Calculated properties

crystal  symmetry  functional  remark  energy of mixing from Zn3BPO7 and Cd3BPO7 in the Cm structure [meV/atom]
Zn3Cd3B2P2O14  P1, #1  HSE06  doubtful: it includes the strain energy of another functional's geometry  0.124
ZnCd5B2P2O14  P1, #1  r²SCAN  -  11.18